- beta-Si3N4, Hf_{Si}-Hf_{Si} pair, most stable geometry for each charge state: DD-r²SCAN (remark: not checked against measurements) lowest principal value of the elastic dipole (positive if it expands the crystal) (charge -2, Fermi level at the valence band top) 27.7 eV, middle principal value of the elastic dipole (positive if it expands the crystal) (charge -2, Fermi level at the valence band top) 41.7 eV, highest principal value of the elastic dipole (positive if it expands the crystal) (charge -2, Fermi level at the valence band top) 53.0 eV
- 4H-SiC, Sc_{Si}-C_{i} pair, most stable geometry for each charge state: DD-r²SCAN (remark: not checked against measurements) lowest principal value of the elastic dipole (positive if it expands the crystal) (charge +1, Fermi level at the valence band top) 5.6 eV, middle principal value of the elastic dipole (positive if it expands the crystal) (charge +1, Fermi level at the valence band top) 33.7 eV, highest principal value of the elastic dipole (positive if it expands the crystal) (charge +1, Fermi level at the valence band top) 46.5 eV
- alpha-Al2O3 (space group No. 167), Hf_{Al}-O_{i} pair, most stable geometry for each charge state: HSE06 (remark: the supercell may bias an open shell's anisotropy; not checked against measurements) lowest principal value of the elastic dipole (positive if it expands the crystal) (charge +2, Fermi level at the valence band top) 25.5 eV, middle principal value of the elastic dipole (positive if it expands the crystal) (charge +2, Fermi level at the valence band top) 26.2 eV, highest principal value of the elastic dipole (positive if it expands the crystal) (charge +2, Fermi level at the valence band top) 44.5 eV
- rutile GeO2 (space group P42/mnm), Hg on Ge's site, in its lowest form at each charge: DD-r²SCAN (remark: not checked against measurements) lowest principal value of the elastic dipole (positive if it expands the crystal) (charge -2, Fermi level at the valence band top) 22.5 eV, middle principal value of the elastic dipole (positive if it expands the crystal) (charge -2, Fermi level at the valence band top) 38.3 eV, highest principal value of the elastic dipole (positive if it expands the crystal) (charge -2, Fermi level at the valence band top) 39.7 eV
- HfO2 (space group No. 29), C_{O}-La_{Hf} pair, most stable geometry for each charge state: DD-r²SCAN (remark: the supercell may bias an open shell's anisotropy; not checked against measurements) lowest principal value of the elastic dipole (positive if it expands the crystal) (charge 0) 16.9 eV, middle principal value of the elastic dipole (positive if it expands the crystal) (charge 0) 22.0 eV, highest principal value of the elastic dipole (positive if it expands the crystal) (charge 0) 35.5 eV
- zinc-blende GaAs (space group F-43m), B on Ga's site next to Ga on As's site, in its lowest form at each charge: r2SCAN (remark: the spin is unsure) lowest principal value of the elastic dipole (positive if it expands the crystal) (charge 0) -13.4 eV, middle principal value of the elastic dipole (positive if it expands the crystal) (charge 0) -4.8 eV, highest principal value of the elastic dipole (positive if it expands the crystal) (charge 0) -2.5 eV
- cubic Y2O3, Si_{Y}-O_{i} pair, most stable geometry for each charge state: HSE06 (remark: the pair may not be bound; not checked against measurements) lowest principal value of the elastic dipole (positive if it expands the crystal) (charge -3, Fermi level at the valence band top) 3.8 eV, middle principal value of the elastic dipole (positive if it expands the crystal) (charge -3, Fermi level at the valence band top) 7.5 eV, highest principal value of the elastic dipole (positive if it expands the crystal) (charge -3, Fermi level at the valence band top) 18.7 eV
- ZrSiO4 (space group No. 141), F_{O}-V_{O} pair, most stable geometry for each charge state: HSE06 (remark: not checked against measurements) lowest principal value of the elastic dipole (positive if it expands the crystal) (charge +1, Fermi level at the valence band top) -8.0 eV, middle principal value of the elastic dipole (positive if it expands the crystal) (charge +1, Fermi level at the valence band top) -3.6 eV, highest principal value of the elastic dipole (positive if it expands the crystal) (charge +1, Fermi level at the valence band top) 0.0 eV
- baddeleyite (ZrO2), Mg_{Zr}-Si_{Zr} pair, most stable geometry for each charge state: HSE06 (remark: not checked against measurements) lowest principal value of the elastic dipole (positive if it expands the crystal) (charge -2, Fermi level at the valence band top) -9.2 eV, middle principal value of the elastic dipole (positive if it expands the crystal) (charge -2, Fermi level at the valence band top) 2.3 eV, highest principal value of the elastic dipole (positive if it expands the crystal) (charge -2, Fermi level at the valence band top) 7.2 eV
- ordered Hf0.5Zr0.5O2 (space group No. 7), C_{O}-Sr_{Hf} pair, alloy with ordered site occupancies, energetically preferred defect structure taken separately for each charge: HSE06 (remark: the supercell may bias an open shell's anisotropy; not checked against measurements) lowest principal value of the elastic dipole (positive if it expands the crystal) (charge -1, Fermi level at the valence band top) 15.9 eV, middle principal value of the elastic dipole (positive if it expands the crystal) (charge -1, Fermi level at the valence band top) 23.2 eV, highest principal value of the elastic dipole (positive if it expands the crystal) (charge -1, Fermi level at the valence band top) 29.1 eV
- cubic Sc2O3 (space group Ia-3), interstitial He, in the lowest form on its migration path: PBEsol (remark: not checked against measurements) lowest principal value of the elastic dipole (positive if it expands the crystal) (charge 0) 2.5 eV, middle principal value of the elastic dipole (positive if it expands the crystal) (charge 0) 3.1 eV, highest principal value of the elastic dipole (positive if it expands the crystal) (charge 0) 3.1 eV
- Ge, Bi_{Ge}-S_{Ge} pair, most stable geometry for each charge state: HSE06 lowest principal value of the elastic dipole (positive if it expands the crystal) (charge +1, Fermi level at the valence band top) 3.1 eV, middle principal value of the elastic dipole (positive if it expands the crystal) (charge +1, Fermi level at the valence band top) 3.1 eV, highest principal value of the elastic dipole (positive if it expands the crystal) (charge +1, Fermi level at the valence band top) 13.9 eV
- rhombohedral LaAlO3 (space group No. 167), Mg_{Al}-V_{O} pair, most stable geometry for each charge state: r2SCAN (remark: rough, as the host's stress is far from linear; not checked against measurements) lowest principal value of the elastic dipole (positive if it expands the crystal) (charge -1, Fermi level at the valence band top) 1.7 eV, middle principal value of the elastic dipole (positive if it expands the crystal) (charge -1, Fermi level at the valence band top) 8.0 eV, highest principal value of the elastic dipole (positive if it expands the crystal) (charge -1, Fermi level at the valence band top) 8.3 eV
- rutile SnO2, Cr_{Sn}, most stable geometry for each charge state: HSE06 (remark: the supercell may bias an open shell's anisotropy; not checked against measurements) lowest principal value of the elastic dipole (positive if it expands the crystal) (charge -1, Fermi level at the valence band top) -7.1 eV, middle principal value of the elastic dipole (positive if it expands the crystal) (charge -1, Fermi level at the valence band top) -5.6 eV, highest principal value of the elastic dipole (positive if it expands the crystal) (charge -1, Fermi level at the valence band top) -3.6 eV
- wurtzite AlN (space group P63mc), Y on Al's site next to Zr on Al's site, in its lowest form at each charge: r2SCAN (remark: not checked against measurements) lowest principal value of the elastic dipole (positive if it expands the crystal) (charge 0) 18.4 eV, middle principal value of the elastic dipole (positive if it expands the crystal) (charge 0) 34.0 eV, highest principal value of the elastic dipole (positive if it expands the crystal) (charge 0) 36.4 eV
- cubic In2O3, Al_{In}-Mo_{In} pair, most stable geometry for each charge state: r2SCAN (remark: the supercell may bias an open shell's anisotropy; not checked against measurements) lowest principal value of the elastic dipole (positive if it expands the crystal) (charge +1, Fermi level at the valence band top) -18.0 eV, middle principal value of the elastic dipole (positive if it expands the crystal) (charge +1, Fermi level at the valence band top) -15.7 eV, highest principal value of the elastic dipole (positive if it expands the crystal) (charge +1, Fermi level at the valence band top) -14.7 eV
- theta-TaN, C_{N}-V_{N} pair, in the lowest-energy configuration along its migration path: PBEsol (remark: a rival form or path lies close; a doubtful electronic state; not checked against measurements) lowest principal value of the elastic dipole (positive if it expands the crystal) -0.2 eV, middle principal value of the elastic dipole (positive if it expands the crystal) 1.4 eV, highest principal value of the elastic dipole (positive if it expands the crystal) 5.0 eV
- GaN, Cd_{Ga}-V_{N} pair, most stable geometry for each charge state: r2SCAN (remark: not checked against measurements) lowest principal value of the elastic dipole (positive if it expands the crystal) (charge +2, Fermi level at the valence band top) 13.7 eV, middle principal value of the elastic dipole (positive if it expands the crystal) (charge +2, Fermi level at the valence band top) 18.7 eV, highest principal value of the elastic dipole (positive if it expands the crystal) (charge +2, Fermi level at the valence band top) 22.2 eV
- ZnO, Re_{Zn}, most stable geometry for each charge state: HSEsol (remark: not checked against measurements) lowest principal value of the elastic dipole (positive if it expands the crystal) (charge +2, Fermi level at the valence band top) 6.9 eV, middle principal value of the elastic dipole (positive if it expands the crystal) (charge +2, Fermi level at the valence band top) 10.6 eV, highest principal value of the elastic dipole (positive if it expands the crystal) (charge +2, Fermi level at the valence band top) 17.5 eV
- hexagonal La2O3 (space group No. 164), Zr_{i}, in the lowest-energy configuration along its migration path: PBEsol (remark: a rival form or path lies close; the supercell may bias an open shell's anisotropy; not checked against measurements) lowest principal value of the elastic dipole (positive if it expands the crystal) (charge +2, Fermi level at the valence band top) 8.3 eV, middle principal value of the elastic dipole (positive if it expands the crystal) (charge +2, Fermi level at the valence band top) 11.1 eV, highest principal value of the elastic dipole (positive if it expands the crystal) (charge +2, Fermi level at the valence band top) 11.1 eV
- MgO, Na_{Mg}-Na_{Mg} pair, most stable geometry for each charge state: HSEsol (remark: the supercell may bias an open shell's anisotropy; not checked against measurements) lowest principal value of the elastic dipole (positive if it expands the crystal) (charge -1, Fermi level at the valence band top) 8.8 eV, middle principal value of the elastic dipole (positive if it expands the crystal) (charge -1, Fermi level at the valence band top) 12.5 eV, highest principal value of the elastic dipole (positive if it expands the crystal) (charge -1, Fermi level at the valence band top) 13.8 eV
- beta-Ga2O3 (space group C2/m), Hf on Ga's site next to Zn on Ga's site, in its lowest form at each charge: r2SCAN (remark: not checked against measurements) lowest principal value of the elastic dipole (positive if it expands the crystal) (charge 0) 11.7 eV, middle principal value of the elastic dipole (positive if it expands the crystal) (charge 0) 13.3 eV, highest principal value of the elastic dipole (positive if it expands the crystal) (charge 0) 13.5 eV
- zinc-blende CdTe (space group F-43m), vacancy of Cd next to a vacancy of Cd, in its lowest form at each charge: HSE06 (remark: the pair may not be bound; not checked against measurements) lowest principal value of the elastic dipole (positive if it expands the crystal) (charge -3, Fermi level at the valence band top) -13.0 eV, middle principal value of the elastic dipole (positive if it expands the crystal) (charge -3, Fermi level at the valence band top) -11.2 eV, highest principal value of the elastic dipole (positive if it expands the crystal) (charge -3, Fermi level at the valence band top) -10.4 eV
- B1 ZrN, Rh_{Zr}: RPBE (remark: not checked against measurements) lowest principal value of the elastic dipole (positive if it expands the crystal) 2.3 eV, middle principal value of the elastic dipole (positive if it expands the crystal) 2.3 eV, highest principal value of the elastic dipole (positive if it expands the crystal) 8.0 eV
- low quartz (SiO2), C_{O}-C_{Si} pair, most stable geometry for each charge state: HSE06 (remark: depends on the cell's size; not checked against measurements) lowest principal value of the elastic dipole (positive if it expands the crystal) (charge 0) -14.2 eV, middle principal value of the elastic dipole (positive if it expands the crystal) (charge 0) -0.5 eV, highest principal value of the elastic dipole (positive if it expands the crystal) (charge 0) 7.4 eV
- sinoite (Si2N2O), F_{O}-F_{O} pair, most stable geometry for each charge state: HSE06 (remark: not checked against measurements) lowest principal value of the elastic dipole (positive if it expands the crystal) (charge 0) -14.8 eV, middle principal value of the elastic dipole (positive if it expands the crystal) (charge 0) -1.5 eV, highest principal value of the elastic dipole (positive if it expands the crystal) (charge 0) 1.0 eV
- cubic BAs (space group F-43m), vanadium (V, which isn't a vacancy) on B's site, in its lowest form at each charge: DD-r²SCAN (remark: not checked against measurements) lowest principal value of the elastic dipole (positive if it expands the crystal) (charge -1, Fermi level at the valence band top) 10.9 eV, middle principal value of the elastic dipole (positive if it expands the crystal) (charge -1, Fermi level at the valence band top) 10.9 eV, highest principal value of the elastic dipole (positive if it expands the crystal) (charge -1, Fermi level at the valence band top) 11.5 eV
- C (space group No. 227), Al_{C}-Mg_{C} pair, most stable geometry for each charge state: HSE06 lowest principal value of the elastic dipole (positive if it expands the crystal) (charge -1, Fermi level at the valence band top) 16.4 eV, middle principal value of the elastic dipole (positive if it expands the crystal) (charge -1, Fermi level at the valence band top) 64.4 eV, highest principal value of the elastic dipole (positive if it expands the crystal) (charge -1, Fermi level at the valence band top) 64.4 eV
- diamond cubic Si (space group Fd-3m), Pt on Si's site next to Sn on Si's site, in its lowest form at each charge: r2SCAN (remark: the spin is unsure) lowest principal value of the elastic dipole (positive if it expands the crystal) (charge 0) -0.6 eV, middle principal value of the elastic dipole (positive if it expands the crystal) (charge 0) 1.2 eV, highest principal value of the elastic dipole (positive if it expands the crystal) (charge 0) 16.6 eV
- HfSiO4 (space group No. 141), vanadium in an interstitial position, in the lowest-energy configuration along its migration path: PBEsol (remark: the supercell may bias an open shell's anisotropy; not checked against measurements) lowest principal value of the elastic dipole (positive if it expands the crystal) (charge +2, Fermi level at the valence band top) 8.2 eV, middle principal value of the elastic dipole (positive if it expands the crystal) (charge +2, Fermi level at the valence band top) 9.8 eV, highest principal value of the elastic dipole (positive if it expands the crystal) (charge +2, Fermi level at the valence band top) 19.3 eV
- zinc-blende InP (space group F-43m), Si on In's site next to interstitial H, in its lowest form at each charge: HSE06 lowest principal value of the elastic dipole (positive if it expands the crystal) (charge 0) -6.1 eV, middle principal value of the elastic dipole (positive if it expands the crystal) (charge 0) -6.1 eV, highest principal value of the elastic dipole (positive if it expands the crystal) (charge 0) -5.2 eV